{"compound": "Sn4As3", "space_group": "R-3m", "system": "(10-11) facet, 7.0 Å slab", "method": "DFT-r2SCAN", "remark": "doubtful: it includes the strain energy of another functional's geometry", "surface formation energy [J/m²]": 0.51}
{"compound": "LaMnSi2", "space_group": "Cmcm", "system": "(001) facet, 8.0 Å slab", "method": "PET-OMat-S (machine-learned potential)", "surface formation energy [J/m²]": 1.28}